Calculated properties

Sc6FeCu5 (Immm, No. 71) by r2SCAN → maximum local magnetic moment 1.62 Bohr magnetons, magnetisation μ0M 0.00 T, unsigned degree of spin polarisation at EF 0.00 %, energy of the lowest non-ferromagnetic order relative to the ferromagnetic state -13 meV per magnetic atom
LiPuBi (Pnma) by r2SCAN → maximum local magnetic moment 5.51 Bohr magnetons, magnetisation μ0M 0.92 T, unsigned degree of spin polarisation at EF 99 %, energy of the lowest non-ferromagnetic order relative to the ferromagnetic state 104 meV per magnetic atom
Mn3SiC (R-3m) by r2SCAN → maximum local magnetic moment 2.80 Bohr magnetons, magnetisation μ0M 0.00 T, unsigned degree of spin polarisation at EF 0.00 %, energy of the lowest non-ferromagnetic order relative to the ferromagnetic state -116 meV per magnetic atom
MnCoSi2 (P2_1, No. 4) by r2SCAN → maximum local magnetic moment 1.79 Bohr magnetons, magnetisation μ0M 0.54 T, unsigned degree of spin polarisation at EF 67 %, energy of the lowest non-ferromagnetic order relative to the ferromagnetic state 15 meV per magnetic atom
TcIn32As7P24 (P1, No. 1) by r²SCAN+rVV10 (remark: the magnetic order is undecided) → maximum local magnetic moment 1.67 Bohr magnetons, magnetisation μ0M 0.00 T, energy of the lowest non-ferromagnetic order relative to the ferromagnetic state -1 meV per magnetic atom
ordered Sc4.5In1.5N (P4/mmm, No. 123) by r²SCAN+rVV10 → maximum local magnetic moment 0.54 Bohr magnetons, magnetisation μ0M 0.00 T, unsigned degree of spin polarisation at EF 0.00 %, energy of the lowest non-ferromagnetic order relative to the ferromagnetic state -10 meV per magnetic atom
Sr7CaMn4Ge8O4S24 (Cm, No. 8) by r2SCAN → maximum local magnetic moment 4.18 Bohr magnetons, magnetisation μ0M 0.00 T, energy of the lowest non-ferromagnetic order relative to the ferromagnetic state -13 meV per magnetic atom
FeRh6In3 (P2_1/m, No. 11) by r2SCAN → maximum local magnetic moment 3.47 Bohr magnetons, magnetisation μ0M 0.00 T, unsigned degree of spin polarisation at EF 0.00 %, energy of the lowest non-ferromagnetic order relative to the ferromagnetic state -47 meV per magnetic atom
TiFe15P64 (C2) by r2SCAN → maximum local magnetic moment 0.76 Bohr magnetons, magnetisation μ0M 0.00 T, energy of the lowest non-ferromagnetic order relative to the ferromagnetic state -2 meV per magnetic atom
Rb3MnBr5 (I4/mcm, No. 140) by r2SCAN (remark: the magnetic order is undecided) → maximum local magnetic moment 4.32 Bohr magnetons, magnetisation μ0M 0.00 T, energy of the lowest non-ferromagnetic order relative to the ferromagnetic state 0.0 meV per magnetic atom
Gd3Pd6Al2 (Im-3m) by r2SCAN → maximum local magnetic moment 7.16 Bohr magnetons, magnetisation μ0M 1.24 T, unsigned degree of spin polarisation at EF 11 %, energy of the lowest non-ferromagnetic order relative to the ferromagnetic state 18 meV per magnetic atom
Ca5CePd6 (Amm2, No. 38) by r2SCAN (remark: the magnetic order is undecided) → maximum local magnetic moment 0.99 Bohr magnetons, magnetisation μ0M 0.04 T, unsigned degree of spin polarisation at EF 29 %
Mn3As (Cmcm) by r2SCAN → maximum local magnetic moment 3.60 Bohr magnetons, magnetisation μ0M 0.00 T, unsigned degree of spin polarisation at EF 0.00 %, energy of the lowest non-ferromagnetic order relative to the ferromagnetic state -93 meV per magnetic atom
Y2Sc6O (I4/mmm, No. 139) by r2SCAN (remark: the magnetic order is undecided) → maximum local magnetic moment 0.28 Bohr magnetons, magnetisation μ0M 0.00 T, unsigned degree of spin polarisation at EF 0.00 %
CaFeSiO4 (Pnma) by r²SCAN+U (remark: the magnetic order is undecided) → maximum local magnetic moment 3.52 Bohr magnetons, magnetisation μ0M 0.53 T, energy of the lowest non-ferromagnetic order relative to the ferromagnetic state -1 meV per magnetic atom
YScIn (P63/mmc) by r²SCAN+rVV10 → maximum local magnetic moment 0.28 Bohr magnetons, magnetisation μ0M 0.13 T, unsigned degree of spin polarisation at EF 70 %, energy of the lowest non-ferromagnetic order relative to the ferromagnetic state 9 meV per magnetic atom